{"compound": "CuFe2La5", "space_group": "I4/mcm", "method": "r2SCAN", "nearest neighbours (Fe–Fe) [Å]": 2.28, "nearest neighbours (La–Fe) [Å]": 3.05, "nearest neighbours (La–Cu) [Å]": 3.21}
{"compound": "GaPd2CaSi", "space_group": "P4/nmm", "method": "r2SCAN", "nearest neighbours (Pd–Si) [Å]": 2.38, "nearest neighbours (Pd–Ga) [Å]": 2.57, "nearest neighbours (Ca–Pd) [Å]": 3.17}
{"compound": "C16H13ClO2", "space_group": "P1", "method": "r2SCAN+rVV10", "nearest neighbours (H–O) [Å]": 0.98, "nearest neighbours (C–H) [Å]": 1.08, "nearest neighbours (C–O) [Å]": 1.23, "nearest neighbours (C–C) [Å]": 1.34, "nearest neighbours (C–Cl) [Å]": 1.73}
{"compound": "In6LaBa", "space_group": "Pmm2", "method": "r2SCAN", "nearest neighbours (In–In) [Å]": 3.10, "nearest neighbours (La–In) [Å]": 3.41, "nearest neighbours (Ba–In) [Å]": 3.54}